Computed values

aqueous [Mo(C2H4O7P2)(H2O)4]⁻, octahedral, quartet, ligand bound by 2 phosphoryl O, protonated at alcohol O; ligand, in any protonation state: 1-hydroxyethane-1,1-diphosphonate
functional: B3LYP-D4/C-PCM with 12 explicit outer waters
mean length of the Mo–O bonds to the ligand's phosphoryl donors: 2.083 Å
average molybdenum–water bond length: 2.163 Å
no. of H-bonds donated to outer H₂O: 5
number of HOH···solute hydrogen bonds from the outer waters: 9